{"formula": "TiSn(PO4)2", "sg": "P21/m", "xc": "r²SCAN", "E(VB) − E(VB−1) [eV]": 0.00}
{"formula": "C6H18N2O6S2Zn", "sg": "#15", "xc": "r2SCAN+rVV10", "E(VB) − E(VB−1) [eV]": 0.00}
{"formula": "Y(HCO2)3", "sg": "R3m", "xc": "r²SCAN", "E(VB) − E(VB−1) [eV]": 0.00}
{"formula": "K2CePd3S6", "sg": "Fmmm", "xc": "r2SCAN+rVV10", "E(VB) − E(VB−1) [eV]": 0.05}
{"formula": "C21H13ClO", "sg": "#2", "xc": "r2SCAN+rVV10", "E(VB) − E(VB−1) [eV]": 0.07}
{"formula": "C32H30Si2", "sg": "P-1", "xc": "r2SCAN+rVV10", "E(VB) − E(VB−1) [eV]": 0.86}
{"formula": "MgSnO3", "sg": "Pnma", "xc": "r²SCAN", "E(VB) − E(VB−1) [eV]": 0.00}
{"formula": "Rb2Sc2HfS6", "sg": "#12", "xc": "r2SCAN+rVV10", "E(VB) − E(VB−1) [eV]": 0.00}
{"formula": "C8H2I3NO4Pb", "sg": "P31", "xc": "r2SCAN+rVV10", "E(VB) − E(VB−1) [eV]": 0.00}
{"formula": "YNbO2(TeO3)2", "sg": "#64", "xc": "r²SCAN", "E(VB) − E(VB−1) [eV]": 0.00}
{"formula": "PrC6N9", "sg": "#63", "xc": "r²SCAN", "E(VB) − E(VB−1) [eV]": 0.00}
{"formula": "C8H20AgBiI5N", "sg": "P-1", "xc": "r2SCAN+rVV10", "E(VB) − E(VB−1) [eV]": 0.02}
{"formula": "AsI3 (arsenic triiodide)", "sg": "#148", "xc": "r2SCAN+rVV10", "E(VB) − E(VB−1) [eV]": 0.03}
{"formula": "Ba2CaTe3", "sg": "#164", "xc": "r2SCAN+rVV10", "E(VB) − E(VB−1) [eV]": 0.03}
{"formula": "Rb3Sb2Br9", "sg": "#14", "xc": "r2SCAN+rVV10", "E(VB) − E(VB−1) [eV]": 0.00}
{"formula": "Sr2ScGaSe5", "sg": "#36", "xc": "r2SCAN+rVV10", "E(VB) − E(VB−1) [eV]": 0.01}
{"formula": "Ga4SnSe7", "sg": "#7", "xc": "r2SCAN+rVV10", "E(VB) − E(VB−1) [eV]": 0.00}
{"formula": "Al(C4O4)(OH)·3H2O", "sg": "#2", "xc": "r2SCAN+rVV10", "E(VB) − E(VB−1) [eV]": 0.07}
{"formula": "SrSnO3", "sg": "C2/c", "xc": "r²SCAN", "E(VB) − E(VB−1) [eV]": 0.01}
{"formula": "CsCa2Br5", "sg": "Immm", "xc": "r2SCAN+rVV10", "E(VB) − E(VB−1) [eV]": 0.08}
{"formula": "C16H13BrFN3O2S", "sg": "P-1", "xc": "r2SCAN+rVV10", "E(VB) − E(VB−1) [eV]": 0.01}
{"formula": "Tl3SrZn2F9", "sg": "P-3m1", "xc": "r²SCAN", "E(VB) − E(VB−1) [eV]": 0.25}
{"formula": "C5H3NOS", "sg": "#14", "xc": "r2SCAN+rVV10", "E(VB) − E(VB−1) [eV]": 0.00}
{"formula": "Ba3PN", "sg": "#26", "xc": "r2SCAN+rVV10", "E(VB) − E(VB−1) [eV]": 0.00}